DFT results

Within PBEsol on r²SCAN geometries, Sn on Ru's site at the top of the slip by 1/3[1-100] on (0001) in Ru (P6_3/mmc, no. 194) (remark: not checked against measurements; the reference site may not be converged) is found to have a segregation energy (on the site nearest the fault plane, negative if bound) of -0.812 eV.